Simulation summary

parallel-plate capacitor of wurtzite-type AlN(0001) with both Ta(110) plates grounded, 8 cation planes thick, bcc Ta strained to fit the film, abrupt single-domain model, planes counted from the interface that the polarization points away from by r²SCAN+rVV10 (remark: not checked against measurements) → layer-resolved out-of-plane cation–anion polar shift (cation layer 1) 0.59 Å, layer-resolved out-of-plane cation–anion polar shift (cation layer 2) 0.60 Å, layer-resolved out-of-plane cation–anion polar shift (cation layer 3) 0.60 Å, layer-resolved out-of-plane cation–anion polar shift (cation layer 4) 0.60 Å, layer-resolved out-of-plane cation–anion polar shift (cation layer 5) 0.60 Å, layer-resolved out-of-plane cation–anion polar shift (cation layer 6) 0.60 Å
a shorted capacitor of wurtzite AlN (0001) between Pt(110) electrodes, 8 cation planes thick, fcc Pt strained to fit the film, abrupt single-domain model, planes counted from the interface that the polarization points away from by r²SCAN+rVV10 (remark: not checked against measurements; an electrode reconstructed) → layer-resolved out-of-plane cation–anion polar shift (cation layer 1) 0.52 Å, layer-resolved out-of-plane cation–anion polar shift (cation layer 2) 0.58 Å, layer-resolved out-of-plane cation–anion polar shift (cation layer 3) 0.58 Å, layer-resolved out-of-plane cation–anion polar shift (cation layer 4) 0.58 Å, layer-resolved out-of-plane cation–anion polar shift (cation layer 5) 0.59 Å, layer-resolved out-of-plane cation–anion polar shift (cation layer 6) 0.59 Å
parallel-plate capacitor of wurtzite-type Al$_{0.67}$Sc$_{0.33}$N(0001) with both Pt(111) plates grounded, 10 cation monolayers, alloy ordered with zigzag chains of the minor cation, misfit taken up by straining the fcc Pt, atomically abrupt interfaces, no domain walls, numbering starts at the interface with negative polarization charge by r²SCAN+rVV10 (remark: not checked against measurements) → layer-resolved out-of-plane cation–anion polar shift (cation layer 1) 0.44 Å, layer-resolved out-of-plane cation–anion polar shift (cation layer 2) 0.52 Å, layer-resolved out-of-plane cation–anion polar shift (cation layer 3) 0.51 Å, layer-resolved out-of-plane cation–anion polar shift (cation layer 4) 0.51 Å, layer-resolved out-of-plane cation–anion polar shift (cation layer 5) 0.51 Å, layer-resolved out-of-plane cation–anion polar shift (cation layer 6) 0.51 Å
parallel-plate capacitor of wurtzite-type Al$_{0.67}$Sc$_{0.33}$N(0001) with both Ir(110) plates grounded, 8 cation monolayers, alloy ordered with zigzag chains of the minor cation, misfit taken up by straining the fcc Ir, atomically abrupt interfaces, no domain walls, numbering starts at the interface with negative polarization charge by r²SCAN+rVV10 (remark: not checked against measurements) → layer-resolved out-of-plane cation–anion polar shift (cation layer 1) 0.43 Å, layer-resolved out-of-plane cation–anion polar shift (cation layer 2) 0.48 Å, layer-resolved out-of-plane cation–anion polar shift (cation layer 3) 0.48 Å, layer-resolved out-of-plane cation–anion polar shift (cation layer 4) 0.48 Å, layer-resolved out-of-plane cation–anion polar shift (cation layer 5) 0.48 Å, layer-resolved out-of-plane cation–anion polar shift (cation layer 6) 0.48 Å
short-circuited Co(0001)/wurtzite Al$_{0.75}$Sc$_{0.25}$N(0001)/Co(0001) capacitor, 8 cation planes thick, ordered alloy with zigzag chains of the rarer cation, hcp Co strained to fit the film, abrupt single-domain model, planes counted from the interface that the polarization points away from by r²SCAN+rVV10 (remark: not checked against measurements; an electrode reconstructed) → layer-resolved out-of-plane cation–anion polar shift (cation layer 1) 0.55 Å, layer-resolved out-of-plane cation–anion polar shift (cation layer 2) 0.55 Å, layer-resolved out-of-plane cation–anion polar shift (cation layer 3) 0.55 Å, layer-resolved out-of-plane cation–anion polar shift (cation layer 4) 0.56 Å, layer-resolved out-of-plane cation–anion polar shift (cation layer 5) 0.55 Å, layer-resolved out-of-plane cation–anion polar shift (cation layer 6) 0.55 Å
parallel-plate capacitor of wurtzite-type Al$_{0.67}$Sc$_{0.33}$N(0001) with both Al(111) plates grounded, 8 cation planes thick, ordered alloy with zigzag chains of the rarer cation, fcc Al strained to fit the film, abrupt single-domain model, with 1/3 N added for each outermost cation at its top interface, polarized away from the top interface, planes counted from the interface that the polarization points away from by r²SCAN+rVV10 (remark: not checked against measurements; an electrode reconstructed) → layer-resolved out-of-plane cation–anion polar shift (cation layer 1) 0.49 Å, layer-resolved out-of-plane cation–anion polar shift (cation layer 2) 0.52 Å, layer-resolved out-of-plane cation–anion polar shift (cation layer 3) 0.52 Å, layer-resolved out-of-plane cation–anion polar shift (cation layer 4) 0.51 Å, layer-resolved out-of-plane cation–anion polar shift (cation layer 5) 0.51 Å, layer-resolved out-of-plane cation–anion polar shift (cation layer 6) 0.51 Å
VN(001)/wz-AlN(0001)/VN(001) stack in short circuit, thickness: 8 cation planes, electrodes: VN (B1) strained to the film, model: abrupt single-domain, plane numbering: along P by r²SCAN+rVV10 (remark: not checked against measurements; the electrode is strained by up to 7.3%; an electrode reconstructed) → layer-resolved out-of-plane cation–anion polar shift (cation layer 1) 0.59 Å, layer-resolved out-of-plane cation–anion polar shift (cation layer 2) 0.59 Å, layer-resolved out-of-plane cation–anion polar shift (cation layer 3) 0.59 Å, layer-resolved out-of-plane cation–anion polar shift (cation layer 4) 0.59 Å, layer-resolved out-of-plane cation–anion polar shift (cation layer 5) 0.59 Å, layer-resolved out-of-plane cation–anion polar shift (cation layer 6) 0.59 Å
tetragonal (P4mm) BaTiO$_3$(001) sandwiched between RuO$_2$-terminated SrRuO$_3$(001) electrodes under short-circuit conditions, 17 cation planes thick, ending in BaO, cubic perovskite SrRuO3 strained to fit the film, abrupt single-domain model, with Ca in place of all the outermost cations at its top interface, polarized toward the top interface, planes counted from the interface that the polarization points away from by r²SCAN+rVV10 (remark: not checked against measurements) → layer-resolved out-of-plane cation–anion polar shift (cation layer 1) 0.04 Å, layer-resolved out-of-plane cation–anion polar shift (cation layer 2) 0.09 Å, layer-resolved out-of-plane cation–anion polar shift (cation layer 3) 0.08 Å, layer-resolved out-of-plane cation–anion polar shift (cation layer 4) 0.09 Å, layer-resolved out-of-plane cation–anion polar shift (cation layer 5) 0.07 Å, layer-resolved out-of-plane cation–anion polar shift (cation layer 6) 0.09 Å
MFM capacitor of tetragonal (P4mm) BaTiO$_3$ (001) with its Ir-terminated IrAl(001) top and bottom electrodes shorted, 16 cation planes thick, ending in TiO2 below and BaO above, CsCl-type IrAl strained to fit the film, abrupt single-domain model, polarized toward the top interface, planes counted from the interface that the polarization points away from by r²SCAN+rVV10 (remark: not checked against measurements; the electrode is strained by up to 6.2%) → layer-resolved out-of-plane cation–anion polar shift (cation layer 1) 0.07 Å, layer-resolved out-of-plane cation–anion polar shift (cation layer 2) 0.15 Å, layer-resolved out-of-plane cation–anion polar shift (cation layer 3) 0.16 Å, layer-resolved out-of-plane cation–anion polar shift (cation layer 4) 0.15 Å, layer-resolved out-of-plane cation–anion polar shift (cation layer 5) 0.16 Å, layer-resolved out-of-plane cation–anion polar shift (cation layer 6) 0.15 Å
a shorted capacitor of wurtzite Al0.75Sc0.25N (0001) between Ta-ended TaC(111) electrodes, 8 cation planes thick, ordered alloy with zigzag chains of the rarer cation, rock-salt TaC strained to fit the film, abrupt single-domain model, planes counted from the interface that the polarization points away from by r²SCAN+rVV10 (remark: not checked against measurements) → layer-resolved out-of-plane cation–anion polar shift (cation layer 1) 0.51 Å, layer-resolved out-of-plane cation–anion polar shift (cation layer 2) 0.53 Å, layer-resolved out-of-plane cation–anion polar shift (cation layer 3) 0.52 Å, layer-resolved out-of-plane cation–anion polar shift (cation layer 4) 0.52 Å, layer-resolved out-of-plane cation–anion polar shift (cation layer 5) 0.52 Å, layer-resolved out-of-plane cation–anion polar shift (cation layer 6) 0.53 Å
a shorted capacitor of wurtzite GaN (0001) between Ti(0001) electrodes, 8 cation planes thick, hcp Ti strained to fit the film, single domain, planes counted from the interface that the polarization points away from by r²SCAN+rVV10 (remark: not checked against measurements; an electrode reconstructed; an interface reacted) → layer-resolved out-of-plane cation–anion polar shift (cation layer 1) 1.97 Å, layer-resolved out-of-plane cation–anion polar shift (cation layer 2) 0.65 Å, layer-resolved out-of-plane cation–anion polar shift (cation layer 3) 0.65 Å, layer-resolved out-of-plane cation–anion polar shift (cation layer 4) 0.66 Å, layer-resolved out-of-plane cation–anion polar shift (cation layer 5) 0.65 Å, layer-resolved out-of-plane cation–anion polar shift (cation layer 6) 0.66 Å
wurtzite AlN (0001) film sandwiched between short-circuited LaO-terminated LaNiO$_3$(001) electrodes, 8 cation planes thick, cubic perovskite LaNiO3 strained to fit the film, abrupt single-domain model, planes counted from the interface that the polarization points away from by r²SCAN+rVV10 (remark: not checked against measurements; an electrode reconstructed) → layer-resolved out-of-plane cation–anion polar shift (cation layer 1) 0.55 Å, layer-resolved out-of-plane cation–anion polar shift (cation layer 2) 0.50 Å, layer-resolved out-of-plane cation–anion polar shift (cation layer 3) 0.51 Å, layer-resolved out-of-plane cation–anion polar shift (cation layer 4) 0.50 Å, layer-resolved out-of-plane cation–anion polar shift (cation layer 5) 0.50 Å, layer-resolved out-of-plane cation–anion polar shift (cation layer 6) 0.50 Å
polar orthorhombic HfO$_2$(111) thin film (space group Pca2_1) with vanadium-terminated VN(111) top and bottom electrodes shorted together, 6 cation layers thick, rock-salt VN strained to match the film, abrupt interfaces, single domain, polarization referenced to cubic fluorite, layers numbered from the interface the polarization points away from by r²SCAN+rVV10 (remark: not checked against measurements; the electrode is strained by up to 7.3%; an electrode reconstructed) → layer-resolved out-of-plane cation–anion polar shift (cation layer 1) 0.21 Å, layer-resolved out-of-plane cation–anion polar shift (cation layer 2) 0.18 Å, layer-resolved out-of-plane cation–anion polar shift (cation layer 3) 0.17 Å, layer-resolved out-of-plane cation–anion polar shift (cation layer 4) 0.17 Å, layer-resolved out-of-plane cation–anion polar shift (cation layer 5) 0.17 Å, layer-resolved out-of-plane cation–anion polar shift (cation layer 6) 0.13 Å
tetragonal P4mm KNbO$_3$(001) slab between two TiC(001) contacts held at the same potential, 17 cation planes thick, ending in KO, rock-salt TiC strained to fit the film, abrupt single-domain model, planes counted from the interface that the polarization points away from by r²SCAN+rVV10 (remark: not checked against measurements; the electrode is strained by up to 8.1%) → layer-resolved out-of-plane cation–anion polar shift (cation layer 1) 0.18 Å, layer-resolved out-of-plane cation–anion polar shift (cation layer 2) 0.06 Å, layer-resolved out-of-plane cation–anion polar shift (cation layer 3) 0.05 Å, layer-resolved out-of-plane cation–anion polar shift (cation layer 4) 0.08 Å, layer-resolved out-of-plane cation–anion polar shift (cation layer 5) 0.04 Å, layer-resolved out-of-plane cation–anion polar shift (cation layer 6) 0.08 Å
T-phase (P4mm) KNbO$_3$ (001) layer between two grounded Au (001) contacts, 17 cation planes thick, ending in KO, fcc Au strained to fit the film, abrupt single-domain model, planes counted from the interface that the polarization points away from by r²SCAN+rVV10 (remark: not checked against measurements) → layer-resolved out-of-plane cation–anion polar shift (cation layer 1) 0.27 Å, layer-resolved out-of-plane cation–anion polar shift (cation layer 2) 0.09 Å, layer-resolved out-of-plane cation–anion polar shift (cation layer 3) 0.10 Å, layer-resolved out-of-plane cation–anion polar shift (cation layer 4) 0.13 Å, layer-resolved out-of-plane cation–anion polar shift (cation layer 5) 0.08 Å, layer-resolved out-of-plane cation–anion polar shift (cation layer 6) 0.13 Å
metal-ferroelectric-metal stack of (111)-oriented Pca2_1 Hf$_{0.5}$Zr$_{0.5}$O$_2$ and Pt(111) electrodes at zero bias, 6 cation planes thick, ordered alloy, fcc Pt strained to fit the film, abrupt single-domain model, polarization counted from cubic fluorite, polarized from bottom to top, with one O vacancy just under cation plane 2 from the bottom (by its place in the cubic fluorite), on a site that is threefold in the bulk, one per 45 Å², neutral cell, planes counted from the interface that the polarization points away from by r²SCAN+rVV10 (remark: not checked against measurements; an electrode reconstructed; the defect is spread over several sites) → layer-resolved out-of-plane cation–anion polar shift (cation layer 1) -0.23 Å, layer-resolved out-of-plane cation–anion polar shift (cation layer 2) 0.15 Å, layer-resolved out-of-plane cation–anion polar shift (cation layer 3) 0.16 Å, layer-resolved out-of-plane cation–anion polar shift (cation layer 4) 0.19 Å, layer-resolved out-of-plane cation–anion polar shift (cation layer 5) 0.18 Å, layer-resolved out-of-plane cation–anion polar shift (cation layer 6) 0.25 Å
MFM capacitor of tetragonal (P4mm) BaTiO$_3$ (001) with its Co-terminated CoAl(001) top and bottom electrodes shorted, 16 cation planes thick, ending in TiO2 below and BaO above, CsCl-type CoAl strained to fit the film, abrupt single-domain model, polarized away from the top interface, planes counted from the interface that the polarization points away from by r²SCAN+rVV10 (remark: not checked against measurements) → layer-resolved out-of-plane cation–anion polar shift (cation layer 1) 0.26 Å, layer-resolved out-of-plane cation–anion polar shift (cation layer 2) 0.07 Å, layer-resolved out-of-plane cation–anion polar shift (cation layer 3) 0.12 Å, layer-resolved out-of-plane cation–anion polar shift (cation layer 4) 0.11 Å, layer-resolved out-of-plane cation–anion polar shift (cation layer 5) 0.10 Å, layer-resolved out-of-plane cation–anion polar shift (cation layer 6) 0.11 Å
metal-ferroelectric-metal stack of (111)-oriented Pca2_1 HfO$_2$ and Ir(111) electrodes at zero bias, 6 cation planes thick, fcc Ir strained to fit the film, abrupt single-domain model, polarization counted from cubic fluorite, planes counted from the interface that the polarization points away from by r²SCAN+rVV10 (remark: not checked against measurements) → layer-resolved out-of-plane cation–anion polar shift (cation layer 1) 0.13 Å, layer-resolved out-of-plane cation–anion polar shift (cation layer 2) 0.18 Å, layer-resolved out-of-plane cation–anion polar shift (cation layer 3) 0.17 Å, layer-resolved out-of-plane cation–anion polar shift (cation layer 4) 0.17 Å, layer-resolved out-of-plane cation–anion polar shift (cation layer 5) 0.17 Å, layer-resolved out-of-plane cation–anion polar shift (cation layer 6) 0.23 Å